First-principles data

PBEsol+DMFT run on L10 CoPt, (001) in-plane biaxial strain of -1.5% finished: maximum dynamically screened moment of a d shell in the paramagnetic state = 1.171 Bohr magnetons, instantaneous d-shell moment (maximum over sites) = 1.762 Bohr magnetons, quasiparticle mass enhancement = 2.599
SOGGA11 run on BaNiGe3 (I4mm), on the lattice of BaPtGe3 finished: density of electronic states g(E) within roughly 0.2 eV on either side of the Fermi level = 0.454 states/eV per atom